First-principles data

r2SCAN+rVV10 predicts that a top La atom (originally bonded to 6 O) carrying 3 Cl and 2 py (the surface has 3 H on its O atoms; py = pyridine) on bare (0001) surface of hexagonal La2O3 (1.20 nm² supercell) (remark: a state may be metastable) has a Bader net atomic charge (NAC) of La of 2.13 e, a Σq_Bader over the ligands of -2.33 e, an outward displacement of the La atom of 1.47 Å, a d_min(La–surface) of 2.22 Å and a number of surface atoms still bonded to the La atom of 3.

r2SCAN+rVV10 gives a top La atom (originally bonded to 8 Cl) carrying 2 N2H4 on LaCl3(10-10) (1.96 nm² cell) (remark: a state may be metastable) a Bader net atomic charge (NAC) of La of 2.15 e, a Σq_Bader over the ligands of 0.16 e, an outward displacement of the La atom of 0.47 Å, a d_min(La–surface) of 2.94 Å and a number of surface atoms still bonded to the La atom of 8.